Simulation summary

Q: What does RPBE on rescaled r2SCAN geometries give for a freestanding 1.17-nm-thick (110)-oriented thin film of Ta (space group Im-3m) (5 atomic planes, ordered array of 6.5 O adatoms per nm² on the upper surface, at 300 K, current flow in the [1-1-1] direction) (remark: not checked against measurements)?
A: The width-normalized ballistic conductance is 15.0 G₀/nm, the specific ballistic conductance G_b/A is 0.987 ×10¹⁵ S/m², the per-area ballistic conductance ratio (G/A)/(G/A)_bulk is 0.584, the σ/σ_bulk in the constant relaxation time approximation with τ = τ_bulk is 0.328 and the ballistic conductance normalised by that of the bare film for the same transport direction is 0.807.

Task: estimate the r2SCAN result for a free-standing 1.34 nm thick (010) film of NiSi (space group Pnma) (8 atomic layers, 300 K, current along [100]) (remark: not checked against measurements).
Answer: Sharvin conductance per unit width with E_F shifted by -0.2 eV 8.25 G₀/nm, Sharvin conductance per unit width with E_F shifted by -0.1 eV 9.20 G₀/nm, Sharvin conductance per unit width with E_F shifted by +0.1 eV 10.9 G₀/nm and Sharvin conductance per unit width with E_F shifted by +0.2 eV 10.7 G₀/nm

Q: What does r2SCAN give for a freestanding 0.61-nm-thick (100)-oriented thin film of Al3Sc (space group Pm-3m) (3 atomic planes, Al termination on each side, ordered H adsorption on the top surface at 6 atoms nm⁻², [010] transport at 300 K) (remark: not checked against measurements)?
A: The Sharvin conductance per unit width with E_F shifted by -0.2 eV is 5.61 G₀/nm, the Sharvin conductance per unit width with E_F shifted by -0.1 eV is 5.42 G₀/nm, the Sharvin conductance per unit width with E_F shifted by +0.1 eV is 5.08 G₀/nm and the Sharvin conductance per unit width with E_F shifted by +0.2 eV is 4.79 G₀/nm.

Task: estimate the PBEsol + non-self-consistent spin-orbit coupling on rescaled r2SCAN geometries result for a free-standing 2.99 nm thick (100) film of Nb (space group Im-3m) (18 atomic layers, 300 K, current along [001]) (remark: not checked against measurements).
Answer: width-normalized ballistic conductance 55.3 G₀/nm, specific ballistic conductance G_b/A 1.45 ×10¹⁵ S/m², per-area ballistic conductance ratio (G/A)/(G/A)_bulk 0.734 and σ/σ_bulk in the constant relaxation time approximation with τ = τ_bulk 0.588

Q: What does r2SCAN give for a freestanding 1.1-nm-thick (100)-oriented thin film of CoSi (space group P2_13) (20 atomic layers, both surfaces Co/Si-terminated and cut 0.87 Å above the next Co/Si plane, T = 300 K, transport along the higher-conductivity in-plane <100> direction) (remark: not checked against measurements; magnetic here, unlike the bulk, perhaps spuriously; functionals differ widely on its moments)?
A: The width-normalized ballistic conductance is 3.59 G₀/nm, the specific ballistic conductance G_b/A is 0.254 ×10¹⁵ S/m², the per-area ballistic conductance ratio (G/A)/(G/A)_bulk is 3.86, the σ/σ_bulk in the constant relaxation time approximation with τ = τ_bulk is 5.75 and the majority-spin fraction of the ballistic conductance is 57 %.

Task: estimate the PBEsol on rescaled r2SCAN geometries result for a free-standing 0.45 nm thick (112) film of TaAs (space group I41md) (4 atomic layers, unlike faces with the top one Ta-terminated, 300 K, current along [11-1]) (remark: not checked against measurements; gapped, so only thermal carriers conduct and the value is very unsure).
Answer: width-normalized ballistic conductance 0.199 G₀/nm, specific ballistic conductance G_b/A 0.0345 ×10¹⁵ S/m², per-area ballistic conductance ratio (G/A)/(G/A)_bulk 1.38 and σ/σ_bulk in the constant relaxation time approximation with τ = τ_bulk 0.877

Task: estimate the PBEsol + non-self-consistent spin-orbit coupling on rescaled r2SCAN geometries result for a freestanding 0.45-nm-thick (110)-oriented thin film of W (space group Im-3m) (2-layer slab at 300 K, current in the [1-1-1] direction) (remark: not checked against measurements).
Answer: width-normalized ballistic conductance 7.86 G₀/nm, specific ballistic conductance G_b/A 1.36 ×10¹⁵ S/m², per-area ballistic conductance ratio (G/A)/(G/A)_bulk 1.57 and σ/σ_bulk in the constant relaxation time approximation with τ = τ_bulk 1.10

Task: estimate the r2SCAN result for a freestanding 0.88-nm-thick (110)-oriented thin film of Cu (space group Fm-3m) (7-layer slab at 300 K, current in the [1-10] direction) (remark: not checked against measurements).
Answer: Sharvin conductance per unit width with E_F shifted by -0.2 eV 13.5 G₀/nm, Sharvin conductance per unit width with E_F shifted by -0.1 eV 13.0 G₀/nm, Sharvin conductance per unit width with E_F shifted by +0.1 eV 13.8 G₀/nm and Sharvin conductance per unit width with E_F shifted by +0.2 eV 13.9 G₀/nm

Q: What does r2SCAN give for a free-standing 1.07 nm thick (0001) film of Ru (space group P63/mmc) (5 atomic layers, with 7.9 Cl atoms/nm² adsorbed in an ordered layer on the top face, 300 K, current along [1-100]) (remark: not checked against measurements; the adsorbed atoms are so close that they probably repel and overlap)?
A: The width-normalized ballistic conductance is 19.9 G₀/nm, the specific ballistic conductance G_b/A is 1.45 ×10¹⁵ S/m², the per-area ballistic conductance ratio (G/A)/(G/A)_bulk is 1.03, the σ/σ_bulk in the constant relaxation time approximation with τ = τ_bulk is 0.764 and the ballistic conductance normalised by that of the bare film for the same transport direction is 0.834.

Q: What does PBEsol on rescaled r2SCAN geometries give for a freestanding 1.05-nm-thick (100)-oriented thin film of IrAl (space group Pm-3m) (7-atomic-layer slab, Al termination on both surfaces, 300 K, current ∥ [010]) (remark: not checked against measurements)?
A: The Sharvin conductance per unit width with E_F shifted by -0.2 eV is 6.77 G₀/nm, the Sharvin conductance per unit width with E_F shifted by -0.1 eV is 7.49 G₀/nm, the Sharvin conductance per unit width with E_F shifted by +0.1 eV is 9.05 G₀/nm and the Sharvin conductance per unit width with E_F shifted by +0.2 eV is 10.8 G₀/nm.

Task: estimate the RPBE on rescaled PBEsol geometries result for a freestanding 2.2-nm-thick (111)-oriented thin film of Co (space group Fm-3m) (11-layer slab at 300 K, current in the [10-1] direction) (remark: not checked against measurements).
Answer: Sharvin conductance per unit width with E_F shifted by -0.2 eV 34.2 G₀/nm, Sharvin conductance per unit width with E_F shifted by -0.1 eV 34.4 G₀/nm, Sharvin conductance per unit width with E_F shifted by +0.1 eV 37.4 G₀/nm and Sharvin conductance per unit width with E_F shifted by +0.2 eV 39.1 G₀/nm

Q: What does PBEsol + non-self-consistent spin-orbit coupling on rescaled r2SCAN geometries give for a freestanding 1.16-nm-thick (100)-oriented thin film of Ir (space group Fm-3m) (6 atomic planes, ordered array of 6.7 N adatoms per nm² on the upper surface, at 300 K, current flow in the [001] direction) (remark: not checked against measurements)?
A: The width-normalized ballistic conductance is 17.6 G₀/nm, the specific ballistic conductance G_b/A is 1.19 ×10¹⁵ S/m², the per-area ballistic conductance ratio (G/A)/(G/A)_bulk is 0.609, the σ/σ_bulk in the constant relaxation time approximation with τ = τ_bulk is 0.349 and the ballistic conductance normalised by that of the bare film for the same transport direction is 0.778.

Q: What does r2SCAN give for a freestanding 1.84-nm-thick (111)-oriented thin film of CoSi2 (space group Fm-3m) (slab of 18 atomic planes cleaved to leave Si 0.77 Å above the underlying Co plane on each face, conduction along [1-21] at 300 K) (remark: not checked against measurements)?
A: The Sharvin conductance per unit width with E_F shifted by -0.2 eV is 19.4 G₀/nm, the Sharvin conductance per unit width with E_F shifted by -0.1 eV is 19.6 G₀/nm, the Sharvin conductance per unit width with E_F shifted by +0.1 eV is 18.5 G₀/nm and the Sharvin conductance per unit width with E_F shifted by +0.2 eV is 15.7 G₀/nm.

Task: estimate the RPBE on rescaled r2SCAN geometries result for a freestanding 1.13-nm-thick (112)-oriented thin film of NbAs (space group I4_1md) (10-atomic-layer slab, asymmetrically terminated, topmost layer Nb, 300 K, J ∥ [11-1]) (remark: not checked against measurements; functionals differ widely on its moments).
Answer: width-normalized ballistic conductance 3.32 G₀/nm, specific ballistic conductance G_b/A 0.225 ×10¹⁵ S/m², per-area ballistic conductance ratio (G/A)/(G/A)_bulk 7.07, σ/σ_bulk in the constant relaxation time approximation with τ = τ_bulk 3.54 and majority-spin fraction of the ballistic conductance 52 %

Task: estimate the r2SCAN result for a freestanding 1.24-nm-thick (100)-oriented thin film of Au (space group Fm-3m) (6-layer slab at 300 K, current in the [011] direction) (remark: not checked against measurements).
Answer: Sharvin conductance per unit width with E_F shifted by -0.2 eV 13.3 G₀/nm, Sharvin conductance per unit width with E_F shifted by -0.1 eV 13.3 G₀/nm, Sharvin conductance per unit width with E_F shifted by +0.1 eV 13.7 G₀/nm and Sharvin conductance per unit width with E_F shifted by +0.2 eV 13.9 G₀/nm

Q: What does r2SCAN give for a freestanding 0.66-nm-thick (111)-oriented thin film of Rh (space group Fm-3m) (3 atomic planes, ordered array of 8 Cl adatoms per nm² on the upper surface, at 300 K, current flow in the [1-21] direction) (remark: not checked against measurements; the adsorbed atoms are so close that they probably repel and overlap)?
A: The Sharvin conductance per unit width with E_F shifted by -0.2 eV is 14.6 G₀/nm, the Sharvin conductance per unit width with E_F shifted by -0.1 eV is 14.5 G₀/nm, the Sharvin conductance per unit width with E_F shifted by +0.1 eV is 12.7 G₀/nm and the Sharvin conductance per unit width with E_F shifted by +0.2 eV is 12.9 G₀/nm.